Computed values

Q: What does RPBE give for the (001) surface plane of Mg2Rh (I4/mmm)?
A: The RPBE adsorption energy of H is -0.19 eV, the RPBE adsorption energy of S is -1.71 eV and the RPBE adsorption energy of H relative to that of S is 1.52 eV.

Q: What does RPBE give for the (100) surface plane of skutterudite RhAs3?
A: The RPBE adsorption energy of H is -0.38 eV, the RPBE E_ad(CH3) is 0.08 eV and the RPBE adsorption energy difference ΔE_H − ΔE_CH3 is -0.47 eV.

Task: estimate the RPBE result for the (121) surface plane of CrNi4 (I4/m).
Answer: RPBE adsorption energy of H -0.52 eV, RPBE E_ad(OH) -0.37 eV and RPBE adsorption energy difference ΔE_H − ΔE_OH -0.15 eV

Task: estimate the RPBE result for the (110) surface plane of CsCl-type RhIn (slab: large).
Answer: RPBE adsorption energy of H -0.24 eV, RPBE adsorption energy of S -0.851 eV and RPBE adsorption energy of H relative to that of S 0.61 eV